Simulation summary

Calculations on a Ga atom (bonded to 4 O; 2.22 Å from the defect) at interstitial H (charge -1; as a hydroxyl; nearest metals Ga at 2.2 Å, Ga at 2.3 Å, Ga at 2.6 Å, Zn at 2.7 Å and Ga at 2.8 Å) in a-InGaZnO4 model prepared by cooling at 270 K/ps with DFT-r2SCAN (remark: such values missed their lab check; a learned potential made the glass; metals trap two of the electrons, and in HSE06 such forms are almost never as stable as charge +1; includes a lasting rearrangement of the glass) yield a nuclear quadrupole coupling constant C_Q of ⁷¹Ga of 10.2 MHz and a η (EFG) of 0.41.